DFT results

According to r²SCAN, N substituting for O (site 3 of 4) in Mg6CdZnO8 (space group C2/m) (6.25% N) has an a-axis lattice constant of 20.03 Å, a b of 3.021 Å, a c lattice constant of 5.256 Å, an average distance from the dopant site to its 6 nearest neighbors of 2.184 Å and a relative change in volume per atom of 0.614 %.